Computed values

glassy As₁₀Se₆₀Te₃₀
functional: r²SCAN
remark: a learned potential made the glass
static relative permittivity εr: 19.7

amorphous Si49Al34Ca17 oxide
functional: r²SCAN
remark: a learned potential made the glass
static relative permittivity εr: 6.13

glassy Si₀.₆₇B₀.₃₃O₀.₆N₀.₈₃
functional: r²SCAN
remark: a learned potential made the glass
static relative permittivity εr: 6.20

glassy B₂O₃-Y₂O₃ (32 mol% Y₂O₃, balance B₂O₃)
functional: r²SCAN
remark: a learned potential made the glass
static relative permittivity εr: 8.54

amorphous As30Ge20Se50
functional: r²SCAN
remark: a learned potential made the glass
static relative permittivity εr: 11.2

glassy SiO₂-GeO₂-Y₂O₃ (molar ratio 67:28.3:4.7)
functional: r²SCAN
remark: a learned potential made the glass
static relative permittivity εr: 5.61

glassy S₄₀Te₃₀Ge₂₅As₅
functional: r²SCAN
remark: a learned potential made the glass
static relative permittivity εr: 12.1

glassy Si₀.₂₇B₀.₁₅N₀.₄₇H₀.₁₁ (ρ = 1.827 g/cm³)
functional: r²SCAN
remark: a learned potential made the glass
static relative permittivity εr: 5.07

glassy SiO₂-K₂O-B₂O₃ (molar ratio 66.7:20:13.3)
functional: r²SCAN
remark: a learned potential made the glass
static relative permittivity εr: 5.26

glassy Si₀.₆₉Al₀.₂₄Ca₀.₀₇O₀.₇₂N₀.₇₂
functional: r²SCAN
remark: a learned potential made the glass
static relative permittivity εr: 7.93

glassy Se₅₇As₄₃
functional: r²SCAN
remark: a learned potential made the glass
static relative permittivity εr: 12.4

amorphous H50C35Si15 at 1.864 g/cm³
functional: r²SCAN
remark: a learned potential made the glass
static relative permittivity εr: 4.92

amorphous Ti85Pb8Nb7 oxide
functional: r²SCAN
remark: a learned potential made the glass
static relative permittivity εr: 35.0

glassy ZnO-In₂O₃-WO₃ (molar ratio 65.5:13:21.5)
functional: r²SCAN
remark: a learned potential made the glass
static relative permittivity εr: 14.7

glassy Si₀.₆₃Al₀.₂₂B₀.₁Y₀.₀₅O₀.₉₁N₀.₆
functional: r²SCAN
remark: a learned potential made the glass
static relative permittivity εr: 7.21

glassy Bi₂O₃-PbO (molar ratio 33.3:66.7)
functional: r²SCAN
remark: a learned potential made the glass
static relative permittivity εr: 19.5

melt-quenched amorphous Si0.66B0.34O0.579N0.834
functional: r²SCAN
remark: a learned potential made the glass
static relative permittivity εr: 6.28

amorphous Hf83Lu12Al5 oxynitride with 50% N
functional: r²SCAN
remark: a learned potential made the glass
static relative permittivity εr: 24.0

amorphous La60Ti25Zr10Si5 oxide
functional: r²SCAN
remark: a learned potential made the glass
static relative permittivity εr: 23.6

glassy Si₃₆C₂₇H₂₇O₁₀ (ρ = 2.453 g/cm³)
functional: r²SCAN
remark: a learned potential made the glass
static relative permittivity εr: 8.26

glassy Ga₂O₃-doped ZnO (11.7 mol% Ga₂O₃)
functional: r²SCAN
remark: a learned potential made the glass
static relative permittivity εr: 12.2